{"compound": "gaseous MoCl4(NCMe)⁻", "system": "quartet, anion of: (acetonitrile)tetrachloromolybdenum", "method": "ωB97M-V//ωB97X-D3(BJ)", "remark": "the doublet is spin-contaminated, so the true gap may differ much", "relative electronic energy of the doublet state (quartet = 0) [eV]": 0.51}
{"compound": "ZnS (zinc sulphide)", "space_group": "F-43m", "system": "ISF lying in the (111) plane, free-hole density of 2×10²⁰ /cm³", "method": "HSE06 on r²SCAN geometries", "remark": "not checked against measurements", "planar fault energy [mJ/m²]": 4.9}